| crystal | symmetry | system | theory | remark | result | experiment |
|---|---|---|---|---|---|---|
| BSbO4 | I-4 | neutral Li interstitial, 24-atom cell | r²SCAN | - | net spin moment of the cell 1 μB; largest spin moment on one atom 0.232 μB | - |
| bcc vanadium metal | - | manganese substitutional (Mn_V), 1 out of 32 | PBE | - | density of states within about 0.4 eV of the Fermi level 1.552 states/eV per atom | - |
| PdZnAl4 | I422 | - | PET-OMat-S (machine-learned potential) | - | formation energy -0.27 eV per atom | - |
| SnGe2SeTe2 | P3m1 | neutral Te interstitial, 24-atom cell, from the pure elements | PBEsol | - | formation energy 2.59 eV | - |
| K3NaTeSeO8 | P3m1 | - | r²SCAN | doubtful: the cell and its end members may not have kept one structure | energy of mixing from K3NaSe2O8 and K3NaTe2O8 in the P-3m1 structure 5.898 meV/atom | - |
| monoclinic zirconium(IV) oxide | - | (001) facet, thickness t = 8.0 Å | r²SCAN | doubtful: the cells may differ in a second way, such as a distortion that only some of them made, so their differences needn't come from the stated change | electron affinity 3.09 eV | ZrO2 (phase not stated): electron affinity = 2.4 eV |
| MnFePd6 | Fm-3m | neutral Pd vacancy, 32-atom cell, from the pure elements | PBE | - | formation energy 1.51 eV | - |
| NbWS4 | Pm | - | optB88-vdW | - | density of states within about 0.2 eV of the Fermi level 0.453 states/eV per atom | - |
| Fe5Ni | R-3m | - | PBE | - | formation energy 0.56 eV per atom | - |
| AuAsO3 | C2/c | - | HSE06@PBE | - | calculated band gap 2.44 eV | - |
| nickel disilicide (NiSi2) | I4/mcm | (100) facet, thickness t = 5.5 Å | PBEsol | - | density of states within about 0.2 eV of the Fermi level 0.281 states/eV per atom | - |
| Cu3PtAl12 | Im-3m | - | PET-OMat-S (machine-learned potential) | - | shear modulus (Hill average) 20.40 GPa; Young's modulus (Hill average) 57.51 GPa; highest zone-centre vibration of the computed cell 336.6 cm⁻¹; energy of mixing from CuAl3 and PtAl3 in the Pm-3m structure 5.561 meV/atom; Poisson's ratio (Hill average) 0.410; longitudinal speed of sound in a polycrystal 5.218 km/s | - |
| Mg2Zn | C2/c | (001) facet, thickness t = 12.4 Å | PBE | - | work function 3.82 eV | - |
| CoAgCu2 | P-6m2 | (11-20) facet, thickness t = 5.2 Å | PBEsol | - | magnetic moment 0.41 μB per atom | - |
| In4AlSb5 | R3m | (11-20) facet, thickness t = 6.8 Å | PBEsol | - | ionization energy 4.68 eV | - |
| W2MoS6 | Cm | sheet, 1 layer | PBEsol | doubtful: it includes the strain energy of another functional's geometry | formation energy -0.98 eV per atom | - |
| WMoTe4 | Cm | 2D slab, 1-layer-thick film | rVV10 | - | electron affinity 3.90 eV | - |
| IrWO5 | Amm2 | (010) facet, thickness t = 5.9 Å | PBEsol | - | mean distance to the nearest neighbour 1.885 Å; distance between the film's outermost nuclei 4.747 Å; shortest distance between two atoms 1.822 Å | - |
| quartz (silicon(IV) oxide) | P3_121 | neutral silicon monovacancy (V_Si), O-rich limit, 27-atom supercell | SevenNet-l3i5 (machine-learned potential) | - | formation energy 7.35 eV | - |
| Ga2SeS | P3m1 | neutral S-on-Se antisite (site 1 of 2), 32-atom cell, from the pure elements | PBE+D3(BJ) | - | formation energy -0.37 eV | - |
| hexagonal FeSe | P63/mmc | (10-10) surface, 13.3 Å film | PBE | - | magnetic moment 1.26 μB per atom | - |
| Hf3S2Se2Te2 | C2 | - | rVV10 | - | volume 27.4 Å³ per atom | - |
| SnGeO4 | Pnc2 | neutral germanium-on-tin antisite (Ge_Sn), 24 atoms per supercell, pure elements as reference | SevenNet-l3i5 (machine-learned potential) | - | formation energy 0.39 eV | - |
| In3Al2BN6 | P31m | - | PW91 | - | volume 12.4 Å³ per atom | - |